First-principles data

optB88-vdW predicts that tetragonal Zr<sub>2</sub>MoGe<sub>2</sub> (P4/mbm, No. 127) has an electronic density of states near the Fermi level (within about 0.4 eV) of 0.401 states/eV per atom.
DFT-LDA predicts that substitutional S on the Se site (site 5 of 5) in trigonal SnPt<sub>4</sub>Se<sub>10</sub> (P-3m1, No. 164) (with 2.5% sulfur) (remark: doubtful: differences from other cells or methods may come from unequal k-meshes, smearings or other settings) has an electronic density of states near the Fermi level (within about 0.4 eV) of 0.219 states/eV per atom.
r²SCAN+rVV10 gives substitutional Ni on the Pt site in cubic LaPt<sub>4</sub>Zn (F-43m, No. 216) (on 1 of 16 sublattice sites) an electronic density of states near the Fermi level (within about 0.4 eV) of 0.414 states/eV per atom.
DFT-LDA predicts that a neutral Te-on-Zr antisite in ZrPdTe4 (P-3m1) (24-atom cell) has an electronic density of states near the Fermi level (within about 0.4 eV) of 0.447 states/eV per atom.